Simulation summary

## ordered In₀.₂₅Al₀.₇₅P in P-43m, silicon interstitial, ordered alloy
DFT-r2SCAN results
Bader charge of the Si atom (defect charge +2): 0.90 e
Bader charge of the Si atom (defect charge -1): 0.14 e
Bader charge of the Si atom (defect charge -2): 0.16 e